At the r2SCAN level, the lanthanum palladium copper antimonide La2PdCu3Sb4 in P-4m2, No. 115 shows an interband contribution to ε_2 at 3 eV of 13 and an interband contribution to ε_2 at 5 eV of 7.7.

According to r2SCAN+rVV10, Ca2In4Bi3 in C2/m has an interband contribution to ε_2 at 3 eV of 9.9 and an interband contribution to ε_2 at 5 eV of 4.3.

According to r2SCAN, Ba3PtAu2 in Cmmm has an interband contribution to ε_2 at 3 eV of 9.2 and an interband contribution to ε_2 at 5 eV of 6.8.

At the r2SCAN level, LaNiPdAl5 intermetallic in Imm2, No. 44 shows an interband contribution to ε_2 at 0.5 eV of 33, an interband contribution to ε_2 at 0.75 eV of 37, an interband contribution to ε_2 at 1 eV of 25, an interband contribution to ε_2 at 1.25 eV of 21, an interband contribution to ε_2 at 1.5 eV of 20 and an interband contribution to ε_2 at 2 eV of 24.

According to r2SCAN, the magnesium rhodium palladium boride MgRhPd2B in P4/mmm, No. 123 has an interband contribution to ε_2 at 3 eV of 8.7 and an interband contribution to ε_2 at 5 eV of 4.2.

According to r2SCAN, Y2Rh5SnSi2 in P4/mbm has an interband contribution to ε_2 at 0.5 eV of 48, an interband contribution to ε_2 at 0.75 eV of 26, an interband contribution to ε_2 at 1 eV of 23, an interband contribution to ε_2 at 1.25 eV of 19, an interband contribution to ε_2 at 1.5 eV of 18 and an interband contribution to ε_2 at 2 eV of 15.

At the r2SCAN+rVV10 level, the lanthanum silver antimonide La4Ag5Sb7 in I-42m, No. 121 shows an interband contribution to ε_2 at 3 eV of 17 and an interband contribution to ε_2 at 5 eV of 8.0.

At the r2SCAN level, Pd2Au5Zn5 intermetallic in C2/m, No. 12 shows an interband contribution to ε_2 at 3 eV of 7.6 and an interband contribution to ε_2 at 5 eV of 5.0.

At the r2SCAN level, Zr6NiSi2 in P-62m shows an interband contribution to ε_2 at 3 eV of 13 and an interband contribution to ε_2 at 5 eV of 11.

According to r2SCAN+rVV10, the scandium selenide Sc5Se8 in C2/m, No. 12 has an interband contribution to ε_2 at 0.5 eV of 15, an interband contribution to ε_2 at 0.75 eV of 5.6, an interband contribution to ε_2 at 1 eV of 2.5, an interband contribution to ε_2 at 1.25 eV of 2.1, an interband contribution to ε_2 at 1.5 eV of 1.9 and an interband contribution to ε_2 at 2 eV of 1.8.

At the r2SCAN level, Li8PbSn2 in R-3m shows an interband contribution to ε_2 at 3 eV of 19 and an interband contribution to ε_2 at 5 eV of 5.1.

According to r2SCAN, Sr2RhPd4Sb3 in P-4m2 has an interband contribution to ε_2 at 3 eV of 7.5 and an interband contribution to ε_2 at 5 eV of 5.9.